Calculated properties

## TiNi2Al5, slab model of the (100) surface, ~8 Å thick, indexed on the ordered crystal's axes, outermost Al replaced by Si
r²SCAN results
density of states within about 0.2 eV of the Fermi level: 0.475 states/eV per atom